DFT results

At the r²SCAN level, a zinc-on-magnesium substitution in MgCuSnS$_4$ [Imma] (substituted fraction x = 1/4) shows a N(E) within ~0.4 eV of E$_F$ of 0.635 states/eV per atom. According to HSE06, a selenium-on-boron substitution in YB$_6$ [Pm-3m] (substituted fraction x = 1/24) has a N(E) within ~0.4 eV of E$_F$ of 0.116 states/eV per atom.